- K2TaSnO6 (Fm-3m, No. 225): r²SCAN DOS within ~0.4 eV of EF 0.498 states/eV per atom
- Ti3Nb3Ta2C6 (Pm, No. 6): r2SCAN+SOC DOS within ~0.4 eV of EF 0.385 states/eV per atom
- Ti3Co2Cu3 (P-62m), Ag substituting for Cu, 1 in 9: r2SCAN+SOC DOS within ~0.4 eV of EF 0.621 states/eV per atom
- NbNiSi (Imma), neutral Ni vacancy, 36-atom cell: BEEF-vdW DOS within ~0.4 eV of EF 0.695 states/eV per atom
- AlW4 (I4/m, No. 87): WC DOS within ~0.4 eV of EF 0.492 states/eV per atom
- CaY3Si8 (P-4m2, No. 115), neutral yttrium vacancy (V_{Y}) (site 2 of 2), 48-atom simulation cell: optPBE-vdW DOS within ~0.4 eV of EF 0.361 states/eV per atom
- RhPt2ZnO6 (Cmmm, No. 65): HSE DOS within ~0.4 eV of EF 0.096 states/eV per atom, spin polarization near EF -61.41 %, maximum site-projected spin moment 0.319 Bohr magnetons
- ZrTi5C6 (P-3m1): LDA DOS within ~0.4 eV of EF 0.170 states/eV per atom
- ScZr4In (C2/m, No. 12): HSE DOS within ~0.4 eV of EF 0.701 states/eV per atom
- W2Co3Cu3 (R32): TASK DOS within ~0.4 eV of EF 0.579 states/eV per atom
- Mg2Pt5Sb (Pbam, No. 55), neutral helium interstitial (He_{i}), 32-atom simulation cell: BEEF-vdW DOS within ~0.4 eV of EF 0.351 states/eV per atom
- Nb2C (Pnma), Ge substituting for C, 1 in 8: GGA-PBEsol DOS within ~0.4 eV of EF 0.541 states/eV per atom
- Mn3Co2Pt3Ni4 (P4mm, No. 99), silver replacing nickel (Ag_{Ni}) (next to 4 Mn, 4 Ni and 4 Pt), 6.25% Ag doping: GGA-PBEsol DOS within ~0.4 eV of EF 1.241 states/eV per atom, spin polarization near EF 16.41 %, total magnetic moment per cell 55.21 Bohr magnetons, maximum site-projected spin moment 3.354 Bohr magnetons
- delta′-Ti2N (I41/amd), Na substituting for Ti, 1 in 20: r2SCAN+D3(BJ)+SOC DOS within ~0.4 eV of EF 0.507 states/eV per atom
- Cu3Au-type PtCu3: GGA-PBEsol DOS within ~0.4 eV of EF 0.479 states/eV per atom
- Mg3YZn3 (P63/m, No. 176), neutral yttrium vacancy (V_{Y}), 28-atom simulation cell: LDA DOS within ~0.4 eV of EF 0.451 states/eV per atom
- V3MnIr4 (Cmmm), Co substituting for Ir (site 2 of 2), 1 in 16: r²SCAN (remark: doubtful) DOS within ~0.4 eV of EF 0.719 states/eV per atom, spin polarization near EF -23.25 %, total magnetic moment per cell 2.333 Bohr magnetons, maximum site-projected spin moment 3.344 Bohr magnetons
- Sr5Zn6 (C2/m, No. 12), gallium replacing zinc (Ga_{Zn}) (site 3 of 3), 1 out of 18: r²SCAN DOS within ~0.4 eV of EF 0.781 states/eV per atom
- HfTe4 (C2/c, No. 15), bromine replacing tellurium (Br_{Te}), 1 out of 24: GGA-PBEsol DOS within ~0.4 eV of EF 0.285 states/eV per atom
- BaPtN (P42/mmc), Pb substituting for Pt, 1 in 8: HSE DOS within ~0.4 eV of EF 0.320 states/eV per atom
- Nb3CN2 (P-6m2, No. 187): r²SCAN DOS within ~0.4 eV of EF 0.389 states/eV per atom
- D022 NbAl3 (I4/mmm), Bi substituting for Nb, 1 in 9: GGA-PBEsol DOS within ~0.4 eV of EF 0.321 states/eV per atom
- ScZrRh2 (P4/mmm): vdW-DF2 DOS within ~0.4 eV of EF 0.833 states/eV per atom
- Mn2Ge (P63/mmc, No. 194): GGA-PBEsol DOS within ~0.4 eV of EF 0.958 states/eV per atom, spin polarization near EF -11.92 %, maximum site-projected spin moment 2.158 Bohr magnetons
- Sc2NO (C2/c, No. 15): r²SCAN DOS within ~0.4 eV of EF 0.261 states/eV per atom
- Nb2RhAl3 (P63/mmc, No. 194), neutral niobium-on-rhodium antisite (Nb_{Rh}), 36-atom simulation cell: WC DOS within ~0.4 eV of EF 0.637 states/eV per atom
- YNiIn (P31m, No. 157): r²SCAN DOS within ~0.4 eV of EF 0.681 states/eV per atom
- La8Ir3Te4Se (R-3m, No. 166), neutral lanthanum-on-iridium antisite (La_{Ir}), 32-atom simulation cell: GGA-PBEsol DOS within ~0.4 eV of EF 0.766 states/eV per atom
- Mg4IrRh3 (R-3m, No. 166), cadmium replacing magnesium (Cd_{Mg}) (next to 3 Ir and 5 Rh), 1 out of 16: r2SCAN+rVV10 DOS within ~0.4 eV of EF 0.709 states/eV per atom
- Ti2W (I4/mmm, No. 139), neutral tungsten vacancy (V_{W}), 27-atom simulation cell: GGA-PBEsol DOS within ~0.4 eV of EF 1.569 states/eV per atom
- ordered Sn0.5Ge0.5In2Se4 (R3m, No. 160), neutral selenium vacancy (V_{Se}) (next to 3 In and 1 Sn), 28-atom simulation cell: optB88-vdW DOS within ~0.4 eV of EF 0.125 states/eV per atom
- SrRhAl4Si2 (P4/mmm, No. 123), gallium replacing aluminum (Ga_{Al}), 1 out of 16: mBEEF DOS within ~0.4 eV of EF 0.221 states/eV per atom